Simulation summary

| compound | case | method | remark | cell parameter a [Å] | lattice parameter c [Å] |
|---|---|---|---|---|---|
| gadolinium-doped wurtzite AlN (33.3% of cation sites) | film orientation (0001), +1% biaxial strain, Al32Gd16N48 simulation cell, one quasi-random structure | r2SCAN | not checked against measurements | 3.389 | 5.196 |